First-principles data

- *CHCH₂CH₂C → *CCH₂CH₂C + *H over Ru(0001): r2SCAN+rVV10//rev-vdW-DF2 (remark: not checked against measurements) reaction energy E_rxn, non-interacting separate adsorbates -0.48 eV
- reaction Mo(CH3)Cp2Cl* + H* → MoCp2Cl* + CH4* on Mo(110): RPBE//rev-vdW-DF2 (remark: this method puts whole depositions too far uphill) reaction energy E_rxn, non-interacting separate adsorbates -0.11 eV